Task: estimate the r²SCAN result for a Zn atom (bonded to 4 O; 3.18 Å from the defect) at an O vacancy (charge 0; the missing O was bonded to 1 In and 3 Zn; nearest metals Zn at 1.7 Å, Zn at 1.9 Å, Zn at 2.0 Å, In at 2.6 Å and Zn at 3.1 Å) in non-crystalline In-Zn oxide of metal composition In:Zn = 1:5 (remark: such values missed their lab check; a learned potential made the glass; it may ionize in a larger cell; the sign means little, as η is near 1).
Answer: ⁶⁷Zn NQCC (C_Q) -10.6 MHz and electric-field-gradient (EFG) asymmetry η 0.99

Q: What does r²SCAN give for a Zn atom (bonded to 4 O; 3.61 Å from the defect) at interstitial H (charge -1; as H on metal; nearest metals Zn at 1.6 Å, In at 2.2 Å, Zn at 2.6 Å, Ga at 2.7 Å and Ga at 3.1 Å) in a-InGaZnO (In:Ga:Zn = 1:3:6) (remark: such values missed their lab check; a learned potential made the glass; usually not the lowest form at this charge; includes a lasting rearrangement of the glass)?
A: The ⁶⁷Zn NQCC (C_Q) is 21.4 MHz and the electric-field-gradient (EFG) asymmetry η is 0.40.

Q: What does HSE06 on r2SCAN geometries give for a Zn atom (bonded to 4 O at 1.89 to 2.44 Å) in a-InGaZnO (In:Ga:Zn = 1:2:1) (defect-free quenched configuration #6) (remark: such values missed their lab check; a learned potential made the glass)?
A: The ⁶⁷Zn NQCC (C_Q) is 40.8 MHz.

Task: estimate the LAK on r2SCAN geometries result for a Zn atom (bonded to 4 O; 3.53 Å from the defect) at an O vacancy (charge 0; the missing O was bonded to 1 Ga and 3 Zn; nearest metals Ga at 1.5 Å, Zn at 1.6 Å, Zn at 2.7 Å, Zn at 2.8 Å and Zn at 3.1 Å) in non-crystalline Ga-Zn oxide of metal composition Ga:Zn = 1:5 (remark: such values missed their lab check; a learned potential made the glass).
Answer: ⁶⁷Zn NQCC (C_Q) 21.4 MHz

Task: estimate the HSE06 on r2SCAN geometries result for a Zn atom (bonded to 4 O; 3.78 Å from the defect) at an O vacancy holding one H (charge -1; as H on metal; the missing O was bonded to 2 In, 1 Ga and 1 Zn; nearest metals In at 2.0 Å, In at 2.2 Å, Zn at 2.5 Å, Ga at 3.0 Å and Zn at 3.1 Å) in a-InGaZnO (In:Ga:Zn = 2:1:3) (remark: such values missed their lab check; a learned potential made the glass; metals trap two of the electrons, and in HSE06 such forms are almost never as stable as charge +1).
Answer: ⁶⁷Zn NQCC (C_Q) 20.1 MHz

Q: What does HSE06 on r2SCAN geometries give for a Zn atom (bonded to 3 O; to 4 O without the defect; 1.89 Å from the defect) at an O vacancy with one H 3.4 Å away (charge -1; as H on metal; the missing O was bonded to 4 Zn; the metals nearest to the vacant site are In at 1.8 Å, Zn at 1.9 Å, Zn at 1.9 Å, Zn at 2.7 Å and Zn at 3.1 Å) in non-crystalline In-Zn oxide of metal composition In:Zn = 1:3 (remark: such values missed their lab check; a learned potential made the glass; it may ionize in a larger cell; metals trap two of the electrons, and in HSE06 such forms are almost never as stable as charge +1)?
A: The ⁶⁷Zn NQCC (C_Q) is 27.7 MHz.

Q: What does HSE06 on r2SCAN geometries give for a Zn atom (bonded to 4 O; 3.35 Å from the defect) at an O vacancy holding one H (charge -1; as H on metal; the missing O was bonded to 2 Ga and 1 Zn; nearest metals Zn at 1.8 Å, Ga at 1.9 Å, Ga at 2.1 Å, Zn at 2.7 Å and Ga at 3.4 Å) in non-crystalline Ga-Zn oxide of metal composition Ga:Zn = 1:2 (remark: such values missed their lab check; a learned potential made the glass; metals trap two of the electrons, and in HSE06 such forms are almost never as stable as charge +1)?
A: The ⁶⁷Zn NQCC (C_Q) is -15.9 MHz.

Task: estimate the LAK on r2SCAN geometries result for a Zn atom (bonded to 4 O; 3.99 Å from the defect) at an O vacancy holding two H (charge +2; as one H on metal and a hydroxyl; the missing O was bonded to 1 In and 3 Zn; nearest metals Zn at 1.7 Å, In at 1.9 Å, Zn at 2.2 Å, Zn at 2.7 Å and In at 3.3 Å) in non-crystalline In-Zn oxide of metal composition In:Zn = 1:2 (remark: such values missed their lab check; a learned potential made the glass).
Answer: ⁶⁷Zn NQCC (C_Q) 21.3 MHz

Task: estimate the HSE06 on r2SCAN geometries result for a Zn atom (bonded to 4 O; 3.32 Å from the defect) at interstitial H (charge -1; as H on metal; nearest metals Ga at 1.6 Å, Zn at 2.1 Å, Ga at 2.9 Å, Zn at 3.0 Å and Zn at 3.3 Å) in amorphous Ga-Zn oxide (Ga:Zn = 1:1) (remark: such values missed their lab check; a learned potential made the glass; usually not the lowest form at this charge).
Answer: ⁶⁷Zn NQCC (C_Q) 9.5 MHz

Q: What does LAK on r2SCAN geometries give for a Zn atom (bonded to 6 O; 3.62 Å from the defect) at an O vacancy (charge 0; the missing O was bonded to 2 In and 2 Zn; nearest metals Zn at 1.4 Å, Zn at 1.5 Å, In at 2.4 Å, In at 2.6 Å and Zn at 3.6 Å) in amorphous In-Ga-Zn oxide (In:Ga:Zn = 3:1:1) (remark: such values missed their lab check; a learned potential made the glass; the sign means little, as η is near 1)?
A: The ⁶⁷Zn NQCC (C_Q) is 16.7 MHz.

Q: What does r²SCAN give for a Zn atom (bonded to 4 O; 3.82 Å from the defect) at an O vacancy with one H 2.8 Å away (charge -1; as H on metal; the missing O was bonded to 1 In, 1 Ga and 2 Zn; the metals nearest to the vacant site are Ga at 1.5 Å, In at 1.8 Å, Zn at 2.7 Å, Zn at 2.9 Å and Zn at 3.0 Å) in a-InGaZnO (In:Ga:Zn = 3:1:2) (remark: such values missed their lab check; a learned potential made the glass; it may ionize in a larger cell; metals trap two of the electrons, and in HSE06 such forms are almost never as stable as charge +1)?
A: The ⁶⁷Zn NQCC (C_Q) is 23.3 MHz and the electric-field-gradient (EFG) asymmetry η is 0.69.

Q: What does HSE06 on r2SCAN geometries give for a Zn atom (bonded to 5 O; 3.17 Å from the defect) at an O vacancy (charge 0; the missing O was bonded to 1 In and 2 Ga; nearest metals Ga at 1.6 Å, Ga at 1.8 Å, In at 2.5 Å, Ga at 3.0 Å and Zn at 3.2 Å) in amorphous In-Ga-Zn oxide (In:Ga:Zn = 1:3:2) (remark: such values missed their lab check; a learned potential made the glass)?
A: The ⁶⁷Zn NQCC (C_Q) is 20.9 MHz.